When $\mathrm{Rh_{Co}}$ (next to 8 Co and 4 Cu) in Co$_3$CuNi$_4$ (P4mm) (doped with 8.33% rhodium) is calculated with PBEsol, the length of lattice vector a is 2.461 Å, the c is 14.04 Å, the average nearest-neighbor distance at the 12-coordinate dopant site is 2.502 Å and the volumetric strain based on volume per atom is 1.223 %.